Computed values

SiPh(OMe)3 adsorbed on TiN(111), with a full layer of O in the places of the next N (molecular adsorption, coverage 0.68 nm⁻²) was studied in r²SCAN+rVV10 (remark: an idealized termination; a bond of the surface opens), where its shortest adsorbate–surface O–Ti distance equals 2.16 Å, its largest-magnitude change in Si-O bond length on adsorption (signed) equals 0.036 Å, its largest-magnitude change in Si-C bond length on adsorption (signed) equals -0.031 Å and its largest-magnitude change in C-O bond length on adsorption (signed) equals 0.031 Å.